{"compound": "MgGeN2", "space_group": "I-42d", "system": "at 9 GPa", "method": "r²SCAN", "lattice parameter along the a axis [Å]": 4.618, "lattice parameter c [Å]": 8.369, "ρ [g/cc]": 4.650, "avg. NN distance rNN [Å]": 1.895, "shortest Ge nearest-neighbour distance [Å]": 1.846, "longest center-to-vertex distance in the Ge coordination polyhedron [Å]": 1.846, "expt.": "MgGeN2 (Pna21) at ambient pressure: density 4.41 g/cm³ (X-ray density, X-ray powder diffraction)"}
{"compound": "ordered Al0.5In0.5O", "space_group": "I4mm, No. 107", "system": "-2% axial strain in the [110] direction", "method": "r²SCAN", "calculated band gap [eV]": 2.9}
{"compound": "Al2In2N3As", "space_group": "Cmm2, No. 35", "method": "r²SCAN", "formation energy per atom [eV/atom]": -0.5}
{"compound": "Sn3Si5GeC3", "space_group": "Cm, No. 8", "system": "under biaxial strain of -1.5% in the (001) plane", "method": "GGA-PBEsol", "average volume per atom [A^3/atom]": 18}
{"compound": "PbCa2SrTeSe3", "space_group": "Pm, No. 6", "method": "HSE", "average volume per atom [A^3/atom]": 30}
{"compound": "K3NaC4N4", "space_group": "Fmm2", "method": "DFT-LDA", "remark": "doubtful", "effective mass of electrons [m0]": 1.50}
{"compound": "ordered In0.4Al0.6P0.4Sb0.6", "space_group": "R3m, No. 160", "method": "r²SCAN", "remark": "doubtful: the gap is so narrow that the bands may be inverted", "effective mass of electrons [m0]": 0.14}
{"compound": "TiS2", "space_group": "P21/c, No. 14", "method": "CHGNet 0.3.0 (machine-learned potential)", "remark": "without LO-TO splitting", "top zone-centre optical mode [cm⁻¹]": 360}
{"compound": "B2 ZnRh", "method": "GGA-PBEsol", "resistivity ρ at 300 K [uOhm cm]": 5}
{"compound": "ordered Cs0.5Na0.5InSi", "space_group": "P4mm, No. 99", "method": "GAM", "density of states within about 0.2 eV of the Fermi energy [states/eV per atom]": 0.161}
{"compound": "RuWNbC3", "space_group": "Cm, No. 8", "method": "GGA-PBEsol", "bulk elastic modulus [GPa]": 354}
{"compound": "CoFeSrSi2", "space_group": "I-4m2, No. 119", "method": "HISS", "elastic stiffness coefficient c33 [GPa]": 86.10, "elastic stiffness coefficient c44 [GPa]": 63.63, "Poisson's ratio (Voigt–Reuss–Hill average)": 0.140, "aggregate compressional wave velocity VP [km s⁻¹]": 5.954, "transverse acoustic velocity vT in polycrystalline form [km s⁻¹]": 3.853, "Debye temperature (elastic) [K]": 492.8}